Simulation summary

Compound	Case	Method	Remark	Quadrupole coupling constant e²qQ/h of ⁷⁵As [MHz]
AsGa	missing gallium atom adjacent to tin substituting for gallium, charge 0, spin 1, about Cs symmetry, nucleus: As with 3 Ga at 2.44 to 2.46 Å, with the most spin	r²SCAN on HSE06 geometries	probably depends on the cell's size; rough, as it's sensitive to the k-mesh	41.9